InGaZnO4 quenched into the amorphous state at 270 K ps⁻¹, O atom (neighbours Zn at 1.92 Å (which has 3 O), Zn at 1.93 Å (4 O), Zn at 1.94 Å (5 O), Zn at 2.19 Å (5 O); 3.39 Å from the defect) at an O vacancy (charge +1; the missing O was bonded to 1 In, 1 Ga and 2 Zn; nearest metals Ga at 1.6 Å, Zn at 2.1 Å, In at 2.3 Å, Zn at 2.7 Å and Ga at 3.4 Å) by HSE06 on r2SCAN geometries (remark: a learned potential made the glass; the structure isn't a minimum in HSE06; this form is never the stable one in HSE06) => s-projected atomic spin population (PAW sphere) 0.003 electrons, n_p↑ − n_p↓ within the atomic PAW sphere 0.045 electrons
amorphous SiO2 surface bearing 4.1 Si-CH3 groups per square nanometer, etch step (*O)3Si(CH3) + HF(g) → (*O)3SiF + CH4(g) (HF replacing CH3), at the Si that starts bonded to O at 1.61, O at 1.64, O at 1.66 and C at 1.84 Å, whose 1.84 Å bond breaks, 1.45 nm² cell by rev-vdW-DF2//r2SCAN+rVV10 (remark: not checked against measurements; one patch of a glass that a learned potential made; one site of one small amorphous model) => pre-reaction adsorption energy (negative = favorable) -0.42 eV